Compound & Space group & System & Theory & Result & measured \\
\hline
nickel nitrate & I4₁/a, tetragonal & double counting: following, kelvin: 600 & r²SCAN+DMFT at 600 K, paramagnetic & calculated paramagnetic-phase band gap from dynamical mean-field theory 4.2 eV; largest long-time local moment (z component, paramagnetic DMFT) 1.87 Bohr magnetons; maximum DMFT instantaneous local moment √⟨m_z²⟩ 1.91 Bohr magnetons & - \\
Heusler Co2MnSi & Fm-3m & double counting: fixed, kelvin: 600 & r²SCAN+DMFT at 600 K with a fixed double counting, paramagnetic & calculated paramagnetic-phase band gap from dynamical mean-field theory 0.0 eV; largest long-time local moment (z component, paramagnetic DMFT) 3.23 Bohr magnetons; maximum DMFT instantaneous local moment √⟨m_z²⟩ 3.45 Bohr magnetons & Co2MnSi (full-Heusler, Fm-3m): band gap = 0 eV (metallic, no gap) \\
Ni₇Pd₂ & Immm, orthorhombic & u: 3.0, double counting: fixed, kelvin: 600 & r²SCAN+DMFT at 600 K with U = 3 eV and a fixed double counting, paramagnetic & calculated paramagnetic-phase band gap from dynamical mean-field theory 0.0 eV; mass enhancement m*/m from DFT+DMFT 1.32; largest long-time local moment (z component, paramagnetic DMFT) 0.30 Bohr magnetons & - \\
half-Heusler MnIrSb & - & double counting: fixed, kelvin: 600 & r²SCAN+DMFT at 600 K with a fixed double counting, paramagnetic & calculated paramagnetic-phase band gap from dynamical mean-field theory 0.0 eV; largest long-time local moment (z component, paramagnetic DMFT) 3.54 Bohr magnetons; maximum DMFT instantaneous local moment √⟨m_z²⟩ 3.72 Bohr magnetons & - \\
CaLu₂Rh₂GeSi₂ & Cmcm, orthorhombic & double counting: fixed, kelvin: 600 & r²SCAN+DMFT at 600 K with a fixed double counting, paramagnetic & calculated paramagnetic-phase band gap from dynamical mean-field theory 0.0 eV; mass enhancement m*/m from DFT+DMFT 1.04; Sommerfeld coefficient γ per formula unit from DMFT 8.9 mJ/(mol K²); largest long-time local moment (z component, paramagnetic DMFT) 0.01 Bohr magnetons; maximum DMFT instantaneous local moment √⟨m_z²⟩ 1.14 Bohr magnetons & - \\